First-principles data

compound  space group  case  method  remark  result
InCaAsO  P6_3mc, hexagonal  -  r2SCAN  -  me* 0.17 m0
RuTi2Hf  P4/mmm, tetragonal  -  r2SCAN  -  formation energy -0.37 eV/atom
1T-tantalum diselenide  -  -1.6% uniaxial strain along [11-20]  BEEF-vdW  -  density of states within about 0.2 eV of the Fermi energy 0.544 states/eV per atom; mean Fermi speed 4.956 10⁵ m/s; E_strain 2.293 meV/atom; tension-positive uniaxial stress -1.888 GPa
Rb2TeO4 (rubidium tellurate)  I4/mmm, tetragonal  -  HSE06  without LO-TO splitting  highest optical phonon frequency at Γ 745 cm-1